| compound | theory | separation between the metal and substrate slabs [Å] |
|---|---|---|
| Li2O(111) with a Ta(110) overlayer | r2SCAN+rVV10 | 2.91 |